First-principles data

Q: What does PBEsol give for Cu15 Ni4 Rh1 in #123?
A: The elastic stiffness c33 is 223.3 GPa, the elastic stiffness c44 is 95.37 GPa and the VRH Poisson's ratio is 0.359.